{"formula": "surface reaction NH2* + O* → NH* + OH* on the Ru/Si-terminated (110) surface of CsCl-type RuSi", "xc": "rev-vdW-DF2", "remark": "this method missed its lab check; a lower minimum lies just before the saddle", "activation barrier from the separately adsorbed reactants [eV]": 0.70}